When melt-quenched amorphous (SnO$_{2}$)$_{0.49}$(ZnO)$_{0.406}$(In$_{2}$O$_{3}$)$_{0.042}$(GeO$_{2}$)$_{0.062}$ is calculated with r2SCAN+rVV10 (remark: a learned potential made the glass), the Cahill-Pohl minimum thermal conductivity at room temperature is 0.94 W m⁻¹ K⁻¹, the high-temperature limit of the Cahill-Pohl minimum thermal conductivity is 1.0 W m⁻¹ K⁻¹, the longitudinal sound velocity is 5.03 km/s and the transverse sound velocity is 2.56 km/s.
When melt-quenched amorphous (In$_{2}$O$_{3}$)$_{0.299}$(Ga$_{2}$O$_{3}$)$_{0.194}$(SnO$_{2}$)$_{0.343}$(ZnO)$_{0.164}$ is calculated with r2SCAN+rVV10 (remark: a learned potential made the glass), the Cahill-Pohl minimum thermal conductivity at room temperature is 0.93 W m⁻¹ K⁻¹, the high-temperature limit of the Cahill-Pohl minimum thermal conductivity is 1.0 W m⁻¹ K⁻¹, the longitudinal sound velocity is 5.13 km/s and the transverse sound velocity is 2.53 km/s.
When melt-quenched amorphous (Al$_{2}$O$_{3}$)$_{0.584}$(Ta$_{2}$O$_{5}$)$_{0.186}$(HfO$_{2}$)$_{0.23}$ is calculated with r2SCAN+rVV10 (remark: a learned potential made the glass), the Cahill-Pohl minimum thermal conductivity at room temperature is 1.2 W m⁻¹ K⁻¹, the high-temperature limit of the Cahill-Pohl minimum thermal conductivity is 1.4 W m⁻¹ K⁻¹, the longitudinal sound velocity is 6.02 km/s and the transverse sound velocity is 3.23 km/s.
We ran r2SCAN+rVV10 on melt-quenched amorphous (In$_{2}$O$_{3}$)$_{0.716}$(Ga$_{2}$O$_{3}$)$_{0.119}$(HfO$_{2}$)$_{0.165}$ (remark: a learned potential made the glass) and found that its Cahill-Pohl minimum thermal conductivity at room temperature is 0.91 W m⁻¹ K⁻¹, its high-temperature limit of the Cahill-Pohl minimum thermal conductivity is 1.0 W m⁻¹ K⁻¹, its longitudinal sound velocity is 5.00 km/s and its transverse sound velocity is 2.53 km/s.
We ran r2SCAN+rVV10 on amorphous Ge44Sb14Te31Se11 (remark: a learned potential made the glass; its conductivities tend to be high) and found that its Cahill-Pohl minimum thermal conductivity at room temperature is 0.33 W m⁻¹ K⁻¹, its high-temperature limit of the Cahill-Pohl minimum thermal conductivity is 0.33 W m⁻¹ K⁻¹, its longitudinal sound velocity is 2.71 km/s and its transverse sound velocity is 1.51 km/s.
We ran r2SCAN+rVV10 on amorphous As5Se50Te45 (remark: a learned potential made the glass; its conductivities tend to be high) and found that its Cahill-Pohl minimum thermal conductivity at room temperature is 0.23 W m⁻¹ K⁻¹, its high-temperature limit of the Cahill-Pohl minimum thermal conductivity is 0.23 W m⁻¹ K⁻¹, its longitudinal sound velocity is 2.10 km/s and its transverse sound velocity is 1.11 km/s.
We ran r2SCAN+rVV10 on melt-quenched amorphous (In$_{2}$O$_{3}$)$_{0.492}$(Ga$_{2}$O$_{3}$)$_{0.203}$(MgO)$_{0.305}$ (remark: a learned potential made the glass) and found that its Cahill-Pohl minimum thermal conductivity at room temperature is 0.98 W m⁻¹ K⁻¹, its high-temperature limit of the Cahill-Pohl minimum thermal conductivity is 1.1 W m⁻¹ K⁻¹, its longitudinal sound velocity is 5.38 km/s and its transverse sound velocity is 2.73 km/s.
When amorphous Ag25Te66Se9 is calculated with r2SCAN+rVV10 (remark: a learned potential made the glass; its conductivities tend to be high), the Cahill-Pohl minimum thermal conductivity at room temperature is 0.30 W m⁻¹ K⁻¹, the high-temperature limit of the Cahill-Pohl minimum thermal conductivity is 0.30 W m⁻¹ K⁻¹, the longitudinal sound velocity is 2.60 km/s and the transverse sound velocity is 1.30 km/s.
We ran r2SCAN+rVV10 on melt-quenched amorphous (In$_{2}$O$_{3}$)$_{0.342}$(GeO$_{2}$)$_{0.349}$(SiO$_{2}$)$_{0.309}$ (remark: a learned potential made the glass) and found that its Cahill-Pohl minimum thermal conductivity at room temperature is 0.87 W m⁻¹ K⁻¹, its high-temperature limit of the Cahill-Pohl minimum thermal conductivity is 0.96 W m⁻¹ K⁻¹, its longitudinal sound velocity is 4.77 km/s and its transverse sound velocity is 2.42 km/s.
We ran r2SCAN+rVV10 on melt-quenched amorphous Si$_{0.86}$Zr$_{0.14}$O$_{0.687}$N$_{0.875}$ (remark: a learned potential made the glass) and found that its Cahill-Pohl minimum thermal conductivity at room temperature is 1.3 W m⁻¹ K⁻¹, its high-temperature limit of the Cahill-Pohl minimum thermal conductivity is 1.7 W m⁻¹ K⁻¹, its longitudinal sound velocity is 7.89 km/s and its transverse sound velocity is 4.43 km/s.
We ran r2SCAN+rVV10 on melt-quenched amorphous (HfO$_{2}$)$_{0.895}$(Al$_{2}$O$_{3}$)$_{0.105}$ (remark: a learned potential made the glass) and found that its Cahill-Pohl minimum thermal conductivity at room temperature is 0.98 W m⁻¹ K⁻¹, its high-temperature limit of the Cahill-Pohl minimum thermal conductivity is 1.1 W m⁻¹ K⁻¹, its longitudinal sound velocity is 5.11 km/s and its transverse sound velocity is 2.65 km/s.
When amorphous Si79P21 oxide is calculated with r2SCAN+rVV10 (remark: a learned potential made the glass), the Cahill-Pohl minimum thermal conductivity at room temperature is 1.0 W m⁻¹ K⁻¹, the high-temperature limit of the Cahill-Pohl minimum thermal conductivity is 1.2 W m⁻¹ K⁻¹, the longitudinal sound velocity is 5.69 km/s and the transverse sound velocity is 3.43 km/s.
We ran r2SCAN+rVV10 on melt-quenched amorphous B$_{68}$N$_{32}$ (at.%, ρ = 3.021 g/cm³) (remark: a learned potential made the glass) and found that its Cahill-Pohl minimum thermal conductivity at room temperature is 1.9 W m⁻¹ K⁻¹, its high-temperature limit of the Cahill-Pohl minimum thermal conductivity is 5.1 W m⁻¹ K⁻¹, its longitudinal sound velocity is 14.3 km/s and its transverse sound velocity is 8.81 km/s.
We ran r2SCAN+rVV10 on melt-quenched amorphous Ag$_{11}$Ge$_{20}$Se$_{47}$S$_{22}$ (at.%) (remark: a learned potential made the glass; its conductivities tend to be high) and found that its Cahill-Pohl minimum thermal conductivity at room temperature is 0.31 W m⁻¹ K⁻¹, its high-temperature limit of the Cahill-Pohl minimum thermal conductivity is 0.32 W m⁻¹ K⁻¹, its longitudinal sound velocity is 2.49 km/s and its transverse sound velocity is 1.30 km/s.
When amorphous Sb17Ga7Se76 is calculated with r2SCAN+rVV10 (remark: a learned potential made the glass; its conductivities tend to be high), the Cahill-Pohl minimum thermal conductivity at room temperature is 0.26 W m⁻¹ K⁻¹, the high-temperature limit of the Cahill-Pohl minimum thermal conductivity is 0.27 W m⁻¹ K⁻¹, the longitudinal sound velocity is 2.21 km/s and the transverse sound velocity is 1.18 km/s.
We ran r2SCAN+rVV10 on melt-quenched amorphous Si$_{0.59}$Sr$_{0.33}$Ca$_{0.08}$O$_{0.651}$N$_{0.626}$ (remark: a learned potential made the glass) and found that its Cahill-Pohl minimum thermal conductivity at room temperature is 1.0 W m⁻¹ K⁻¹, its high-temperature limit of the Cahill-Pohl minimum thermal conductivity is 1.2 W m⁻¹ K⁻¹, its longitudinal sound velocity is 5.95 km/s and its transverse sound velocity is 3.20 km/s.